First-principles data

* interstitial O near the interface of amorphous HfO2 on amorphous InGaZnO4, 0.5 Å into the amorphous HfO2 from interface 1, bonded to 1 O + 1 Zn at charge +2, bonded to 1 Hf + 1 In + 1 Zn at charge -2: HSE (remark: one site in one model; the glass itself may hold the carrier; includes a wider rearrangement of the stack; the defect moves or rebonds away from this site; not converged with the cell's size; its depth differs with its charge; this method missed its lab check; includes rebonding) configuration coordinate displacement ΔQ for the 0/-2 transition 30.6 amu^½ Å
* monoclinic (P21/c) Hf0.5Zr0.5O2 with In on 12.5% of the cation sites and Nb on 12.5% of the cation sites, stress-free, one quasi-random Hf12Zr12In4Nb4O64 cell: LDA (remark: not checked against measurements) E − E_Pca2_1 -32.0 meV per formula unit
* gaseous ZrH3Cl, name: chlorotrihydridozirconium: ωB97M-V//ωB97X-D3(BJ) Zr(4d) character of the attached electron's orbital at the anion's equilibrium geometry 91 %, r.m.s. radius of the attached electron's orbital in the geometry-optimised anion 1.5 angstrom
* bare Ru(0001), reaction Ru(EtCp)2 → C14H17Ru* + H* (by C-H scission; Ru(EtCp)2 = bis(ethylcyclopentadienyl)ruthenium) at a full inhibitor layer of ethanol (bound by EtOH → C2H5O* + ½ H2; 5.7 per nm²), less one molecule per cell,, 1.57 nm² cell, gas at 10 Pa: transition-state theory on r²SCAN+rVV10 (remark: not checked against measurements; an unconfirmed saddle; assumes that the H is carried off; the inhibitors move aside, over an unknown barrier; with estimated vibrations) log₁₀ of the net reaction rate per surface site (s⁻¹) at 150 °C, side reactions ignored 0.2, log₁₀ of the net reaction rate per surface site (s⁻¹) at 250 °C, side reactions ignored -0.2, log₁₀ of the net reaction rate per surface site (s⁻¹) at 350 °C, side reactions ignored -0.4
* Hf [P6$_{3}$/mmc], O$_\text{i}$ center, energetically preferred site, O with 6 neighboring Hf, referenced to O$_{2}$ gas: r²SCAN+rVV10 on rescaled r²SCAN geometries (remark: the same calculation in r2SCAN missed its lab check on heats of solution) solution energy without ZPE correction -6.15 eV, heat of solution with the ZPE correction calculated in r2SCAN -6.12 eV
* elementary step Al(C$_{2}$H$_{5}$)$_{3}$* + ScCl$_{3}$* → Al(C$_{2}$H$_{5}$)$_{3}$Cl* + ScCl$_{2}$* on Al/Sc-terminated Al$_{3}$Sc(111): RPBE//rev-vdW-DF2 (remark: this method puts whole depositions too far uphill) energy of reaction with all species adsorbed separately 0.87 eV
* gas-phase reaction P(OiPr)3 + H2O → P(OH)(OiPr)2 + iPrOH: PBE0-D3(BJ) (remark: not checked against measurements) heat of reaction at 298 K (ΔH, negative if exothermic) 9.6 kJ/mol, molar reaction entropy Δ_rS_m at 298 K and 1 bar 42 J/(mol K)
* halite-type AlN with boron replacing 16.7% of the host cations, no applied stress, one SQS realization with cell contents Al$_{40}$B$_{8}$N$_{48}$: HSE06 on r²SCAN+rVV10 geometries (remark: not checked against measurements) ΔE$_{VBM}$ with respect to the wurtzite phase (aligned at anion sites) 0.59 eV, E$_{CBM}$ − E$_{CBM}$(wurtzite), aligned at the anions -0.77 eV
* intermediate of the gas-phase protolysis Ru(EtCp)(dmpd) + HCl → Ru(EtCp)Cl + Hdmpd, singlet, whose only reacting bonds are the old Ru-C and the new H-C; Hdmpd: 2,4-dimethyl-1,3-pentadiene, dmpd: 2,4-dimethylpentadienyl: ωB97X-D3(BJ) ruthenium–carbon distance for the bond that the reaction cleaves 2.12 angstrom, Mayer bond order for the ruthenium–carbon bond that undergoes cleavage in the reaction 2.61, hydrogen–chlorine distance for the bond that the reaction cleaves 2.09 angstrom, Mayer bond order for the hydrogen–chlorine bond that undergoes cleavage in the reaction 0.27, Ru–Cl separation for the bond created by the reaction 3.59 angstrom, Mayer bond order of the Ru–Cl bond formed in the reaction 0.10
* a-Ga-Zn-O (cation ratio Ga:Zn = 1:5), O atom (bonded to 1 Ga and 2 Zn at 1.85 to 1.91 Å), pristine, quenched model 2: r²SCAN with semicore states (remark: such values missed their lab check; a learned potential made the glass) ¹⁷O QCC (C_Q) 5.15 MHz
* SiGe (F-43m) with B on 3.7% of the Ge sites (8.7×10²⁰ cm⁻³), ordered alloy, periodic array of neutral dopants, at the undoped r2SCAN lattice: r²SCAN (remark: not checked against measurements) SOC-induced change in E$_{VBM}$ − E$_{F}$ (undoped host, rigid-band approximation, same hole concentration) 0.055 eV
* wurtzite ZnO (11-20) slab model (space group P63mc, 10 cation layers, no substrate), surface loading of 1 H$_{2}$O for every 29 Å² of each face: r²SCAN+rVV10 (remark: not checked against measurements) surface stress f along the 5.20 Å cell axis (f > 0 for tension) 0.36 N/m, in-plane surface stress normal to the 5.20 Å lattice vector (positive = tensile) 1.00 N/m, absolute value of the shear surface stress τ$_{xy}$ with x parallel to the 5.20 Å lattice vector 0.00 N/m